Crystal & Space group & Case & Theory & Remark & E_form [eV] \\
\hline
HfPt3Se8 & P-3m1 & neutral Pt vacancy (site 2 of 2), 36-atom cell, from the pure elements & SOGGA & doubtful: it includes the strain energy of another functional's geometry & 2.83 \\